At the SevenNet-l3i5 (machine-learned potential) level, the (11$\bar{2}$0) face of rhombohedral CNbTi (No. 160) (d$_{slab}$ = 4.6 Å) shows a surface energy of 2.58 J/m².
According to HISS, monoclinic AtBa$_2$N$_2$ (No. 15) has a density of states within about 0.2 eV of the Fermi level of 0.155 states/eV per atom.
According to WC, tetragonal Au$_2$In$_2$Sn$_3$ (No. 107) has a density of states within about 0.4 eV of the Fermi level of 0.401 states/eV per atom.
According to GGA-PBEsol, a neutral Sc monovacancy in cubic Ge$_6$Os$_7$Sc$_4$ (No. 229) (periodic cell with 34 atoms) has a density of states within about 0.4 eV of the Fermi level of 0.745 states/eV per atom.